aminated monoclinic HfO2(001), with 3.8 bridging NH2 and 3.8 bridging OH per nm², then modified (added HCl: 5.7 per nm²), recoil ejection of NH4 from the surface, kick along the outward normal to the group NH4 as a whole, which has no covalent bonds to the surface and whose N lies 0.54 Å below the highest atom, 1.06 nm² cell at 0 K, one trajectory after a recoil of 1.122 eV, the departing fragment being the kicked atoms with any ligands that hung on them, less any that have broken away by r2SCAN molecular dynamics (remark: may be off, as the trajectory didn't conserve energy well) -> rise of the departing fragment at 14.8 fs 0.50 Å, rise of the departing fragment at 31.3 fs 1.01 Å, rise of the departing fragment at 50.8 fs 1.52 Å, rise of the departing fragment at 74.8 fs 2.01 Å, rise of the departing fragment at 104.8 fs 2.52 Å, rise of the departing fragment at 136.3 fs 3.02 Å
V_O–N complex near the a-Al2O3/β-Ga2O3(-201) interface, 1.1 Å into the amorphous Al2O3 from interface 1 by HISS (remark: one site in one model; a metastable level in HSE06; the same calculation in HSE06 missed its lab check) -> (+2/+1) charge transition level above the VBM of β-Ga2O3 2.88 eV, (+1/0) charge transition level above the VBM of β-Ga2O3 2.41 eV
first intermediate of Ge-O bond cleavage in the GeO cluster model Ge(OH)-OGeOH by HF in the presence of H3O⁺ in aqueous solution, 3 further explicit waters, etchant at 1 mol/L, its parts already together, associative path; at this point: adduct by B3LYP-D4/C-PCM -> Ge-O bond distance (bond to the leaving group) 1.835 Å
C in place of one Al atom in the top plane of the Al-terminated NiAl(100) surface, C relaxes off the site by BEEF-vdW on rescaled rev-vdW-DF2 geometries (remark: the same calculation in rev-vdW-DF2 missed its lab check on pure metals; the clean slab may be magnetic) -> reaction energy for C substitution on the Al site, consuming CH4(g) and producing 2 H2(g) and Al(s) 2.64 eV
elementary step cyclo[C(CH2CH3)(SiCl)CHCHCHCH]* → cyclo[C(CH2CH3)(Si)CHCHCHCH]* + Cl* on the Co/Si-terminated CoSi2(110) surface by r2SCAN+rVV10//rev-vdW-DF2 (remark: not checked against measurements) -> energy of reaction with all species adsorbed separately -0.03 eV
Ni2Al3 (P-3m1), F trapped at a vacancy of Ni, F next to 2 Al by r2SCAN -> lowest of the three local vibrational mode energies of F (host atoms fixed) 16 meV, energy quantum of the second-highest of the three localised fluorine vibrations with the host held fixed 32 meV, highest vibrational mode energy ħω of F (host atoms fixed) 57 meV
alpha-GaN, Mg_{Ga}–Be_{i} complex, in its lowest form at each charge by HSE06 (remark: not checked against measurements) -> relaxation volume at charge +1, Fermi level at the top of the valence band 7.5 Å³, trace of the relaxation volume tensor for q = +1, E_F at the CBM 13.6 Å³, change in formation energy per unit tensile biaxial strain in the (001) plane for charge state +1 with the Fermi level at the valence band maximum -103 meV/%, lowest slope of formation energy vs. tensile strain among defect orientations, uniaxial stress along [100], charge +1, Fermi level at the valence band maximum -44 meV/%, upper limit over orientations of the formation energy vs. tensile strain slope, uniaxial stress along [100], charge +1, Fermi energy at the valence band edge -17 meV/%
ordered Hf0.5Zr0.5O2 (Pc, #7), N_{O}–N_{O} complex, polar orthorhombic phase, Hf and Zr in alternate (001) planes, charge -1, spin 1/2, on the O site with 2 Hf and 1 Zr at a mean 2.11 Å and the O site with 2 Hf and 2 Zr at a mean 2.19 Å, about C1 symmetry, nucleus: N with 2 Hf at 2.10 to 2.17 Å and 1 Zr at 2.21 Å, part of the defect and with the most spin by HSE06 (remark: this charge is never the stable one) -> smallest-magnitude principal value of the ¹⁴N hyperfine tensor -16.6 MHz, intermediate-magnitude principal value of the ¹⁴N hyperfine tensor -17.4 MHz, ¹⁴N hyperfine A-tensor eigenvalue with the largest absolute value 91.4 MHz, part of the ¹⁴N hyperfine constant a_iso due to core-electron spin polarization -36.7 MHz
cubic rocksalt (B1) GaN with lithium and tantalum substituting 4.17% and 4.17% of the cations, respectively, stress-free, one quasi-random Ga44Li2Ta2N48 cell by r2SCAN+rVV10 (remark: this method missed its lab check) -> ΔE relative to wurtzite 736.8 meV per formula unit
W(OH)2Cl4 + H2O → W(OH)3Cl3 + HCl (gas-phase protonolysis) by ωB97X-D3(BJ) -> d(W-Cl) for the reacting bond of reactant 1 2.27 Å, Mayer bond order (MBO) of the reactive W–Cl bond in the first reactant 1.14, W partial charge in the first reactant (Hirshfeld scheme) 0.69 e, bond distance d(H–O) (reactant 2, reacting bond) 0.96 Å, H–O Mayer bond order in the second reactant (reacting bond) 1.00
PF3 adsorbed on the Al/Rh-terminated (110) surface of RhAl precovered with Al at 11.9 nm⁻², 1.01 nm² cell by rev-vdW-DF2 (remark: this method missed its lab check on clean surfaces) -> adsorption energy ΔE_ads (exothermic negative) -0.33 eV, adsorption energy relative to that on the clean surface (positive = destabilized) 1.41 eV
uncovered (100) face of Si0.5Ge0.5, reconstructed into asymmetric dimers with primitive (2×2) periodicity, C atom (bonded to O and 2 C, and to Ge of the surface) of intact adsorbed acetylacetone (enol), coverage 0.82 per nm² by r2SCAN ΔSCF on r2SCAN+rVV10 geometries (remark: not checked against measurements; one random arrangement of the alloy) -> ΔBE(C 1s) vs. C bound to O and 2 C in Hacac(g), with bonds of 1.25, 1.43 and 1.50 Å to heavy atoms -2.36 eV, initial-state part of the C 1s shift (relative to C bonded to O and 2 C in gaseous Hacac, 1.25, 1.43 and 1.50 Å from its heavy neighbours) 0.21 eV, final-state (screening) part of the C 1s shift (relative to C bonded to O and 2 C in gaseous Hacac, 1.25, 1.43 and 1.50 Å from its heavy neighbours) -2.57 eV